Task: estimate the PBEsol result for CdCuGe2P3As in P1.
Answer: enthalpy of formation 0.0 eV per atom